monoclinic CsNaV2O6 (C2/c, no. 15), (010) facet; DFT (r2SCAN); ionization potential 6.55 eV
beta-SiB3, (110) facet; DFT (r2SCAN); ionization potential 5.05 eV
monoclinic Pb2SiO4 (P21/c, no. 14), (001) facet; DFT (r2SCAN); ionization potential 5.27 eV
rhombohedral Ba6N2Se3 (R-3c, no. 167), (11-20) facet; DFT (r2SCAN); ionization potential 3.58 eV
tetragonal ZnCN2 (P42/mmc, no. 131), (110) facet; r2SCAN+rVV10; ionization potential 5.85 eV
monoclinic ZnB2Se4 (Pc, no. 7), (010) facet; r2SCAN+rVV10; ionization potential 5.73 eV
tetragonal SrZn2Sb2 (I4/mmm, no. 139), (103) facet; r2SCAN+rVV10; ionization potential 3.86 eV
rhombohedral Pb3Bi2Te6 (R-3m, no. 166), (0001) facet; r2SCAN+rVV10; ionization potential 5.38 eV
orthorhombic NaAlTe2 (Ibam, no. 72), (100) facet; r2SCAN+rVV10; ionization potential 5.88 eV
CdGa4As4S (R3m), (11-20) surface; DFT (r2SCAN); ionization potential 5.34 eV
BeSe (P63/mmc), (11-20) surface; r2SCAN+rVV10; ionization potential 5.83 eV
KLaP2Se6 (P21/c), (100) surface; r2SCAN+rVV10; ionization potential 5.43 eV